We ran LAK on r2SCAN geometries on an O atom (bonded to 1 In and 2 Zn; 2.14 Å from the defect) at interstitial H (charge +1; as a hydroxyl; nearest metals Zn at 2.5 Å, Ga at 2.5 Å, In at 2.6 Å, Zn at 2.6 Å and In at 2.9 Å) in InGaZnO4 with an amorphous structure (remark: such values missed their lab check; a learned potential made the glass; includes a lasting rearrangement of the glass) and found that its electric quadrupole coupling constant C_Q of the O-17 nucleus is 4.39 MHz.